DFT results

Ag3AsO4 (P-43n), Zn substituting for Ag, 1 in 12 by DFT (LDA) (remark: doubtful: it includes the strain energy of another functional's geometry) → energy of substitution -2.04 eV
V$_{2}$FePt$_{6}$ (P$\bar{6}$2m), neutral Fe antisite on the vanadium site, 27-atom simulation cell by DFT-PBEsol (remark: not the ground state) → electronic density of states near the Fermi level (within about 0.4 eV) 0.849 states/eV per atom, spin polarisation of the electronic states near the Fermi level -9.74 %, total magnetization of the cell 11.21 Bohr magnetons, maximum local spin moment 2.868 Bohr magnetons
BaGaGeH (P3m1) by MGGAC → calculated direct band gap 1.310 eV
Nb$_{2}$CoPtGe$_{2}$ (Pmc2$_{1}$) by DFT (r2SCAN) → crystal density 10.84 g/cm3, mean nearest-neighbour distance 2.473 angstrom, cell parameter a 3.794 angstrom, length of lattice vector b 7.340 angstrom, unit cell dimension c 6.438 angstrom, mean Co–neighbor distance (12 nearest neighbors) 2.742 angstrom
In$_{3}$AlGaP$_{2}$As$_{3}$ (Pm) by MACE-MPA-0 (machine-learned potential) → longitudinal sound velocity v$_{l}$ (polycrystalline) 4.555 km s⁻¹, speed of sound (shear waves, polycrystal) 2.379 km s⁻¹, Debye temperature from elastic wave velocities 267.5 K
Zr$_{2}$WTi$_{2}$C$_{5}$ (R3m), neutral vacancy on the C sublattice (next to 3 Ti and 3 Zr), pure-element reservoirs, 40-atom supercell by DFT (r2SCAN) → E$_{f}$ 1.45 eV
Ag$_{7}$Cu$_{3}$(110) surface (P4mm), 6.0 Å thick by DFT (r2SCAN) → work function 4.40 eV
Nb2V2C3 (C2/m) by DFT (r2SCAN) → electronic density of states near the Fermi level (within about 0.2 eV) 0.500 states/eV per atom
Ti3C2Si (P63/mmc), Zn substituting for Ti (6-fold site), 1 in 24 by DFT (LDA) (remark: doubtful: it includes the strain energy of another functional's geometry) → energy of substitution 5.56 eV
KNaMg$_{2}$P$_{2}$ (P4mm), neutral Na antisite on the Mg site, 24-atom simulation cell by DFT (r2SCAN) → average outward displacement of the defect's nearest neighbors 0.124 angstrom, largest displacement of a host atom 0.135 angstrom
Ta$_{2}$Rh$_{3}$(010) surface (Fdd2), 6.6 Å thick by hybrid DFT (HSE06) (remark: doubtful: it includes the strain energy of another functional's geometry) → γ$_{surf}$ 2.89 J/m²
Cr$_{3}$Se$_{4}$ (P$\bar{1}$), vanadium substitutional on Cr (site 1 of 2), substitution level 1/12 by r²SCAN+rVV10 (remark: doubtful: it includes the strain energy of another functional's geometry) → energy of substitution -0.75 eV
ordered Hf$_{0.5}$Ti$_{0.5}$S$_{2}$(001) surface (P2$_{1}$), 12.2 Å thick by GW (G0W0 from r²SCAN) → calculated electronic band gap 1.72 eV
Fe$_{5}$Co$_{6}$Al(001) surface (Immm), 11.9 Å thick by DFT-PBEsol → mean nearest-neighbour distance 2.391 angstrom, extent of the slab's atomic coordinates along the surface normal 10.00 angstrom, minimum nearest-neighbour distance 2.332 angstrom
TeOSe (P2$_{1}$/m), neutral vacancy on the O sublattice, pure-element reservoirs, 24-atom supercell by HSE06+D3(BJ) (remark: doubtful: it includes the strain energy of another functional's geometry) → E$_{f}$ 2.06 eV
ordered Rb$_{0.5}$K$_{0.5}$N$_{3}$ (I422) by PET-OMat-S (machine-learned potential) → speed of sound (shear waves, polycrystal) 1.997 km s⁻¹, Debye temperature from elastic wave velocities 249.9 K
MgCuAs (P3m1) by hybrid DFT (HSE06) → calculated electronic band gap 0.00 eV
GaAl7Sb8 (Cm), neutral Sb vacancy (site 4 of 8), 32-atom cell by hybrid DFT (HSE06) → calculated width of the largest electronic gap close to E$_{F}$ 0.302 eV, calculated energy gap between occupied and unoccupied states 0.000 eV
Hf$_{2}$TiCu$_{3}$Ga$_{3}$ (Amm2) by PET-OMat-S (machine-learned potential) → speed of sound (shear waves, polycrystal) 2.574 km s⁻¹, Debye temperature from elastic wave velocities 341.2 K
TlAlPo$_{2}$ (I4/mcm) by DFT (r2SCAN) → ΔE$_{f}$ -0.37 eV per atom
Mg$_{3}$Cu$_{2}$Zn$_{2}$P$_{4}$ (P$\bar{3}$m1), C substitutional on P (3-fold site), substitution level 1/12 by SOGGA → electronic density of states near the Fermi level (within about 0.4 eV) 0.103 states/eV per atom
damiaoite (PtIn$_{2}$), Al substitutional on Pt, substitution level 1/8 by PET-OMat-S (machine-learned potential) → energy of substitution 1.86 eV
NbCr$_{2}$Se$_{6}$ (C2/m) by rev-vdW-DF2 → electronic density of states near the Fermi level (within about 0.4 eV) 0.502 states/eV per atom, spin polarisation of the electronic states near the Fermi level 28.78 %, maximum local spin moment 2.506 Bohr magnetons
Pt$_{2}$Cu$_{13}$ (P$\bar{1}$) by EAM (force field) → G$_{H}$ 55.91 GPa, Young's modulus (Voigt–Reuss–Hill average) 147.6 GPa, Poisson's ratio (Voigt–Reuss–Hill average) 0.320, longitudinal sound velocity v$_{l}$ (polycrystalline) 4.284 km s⁻¹, speed of sound (shear waves, polycrystal) 2.204 km s⁻¹, Debye temperature from elastic wave velocities 323.7 K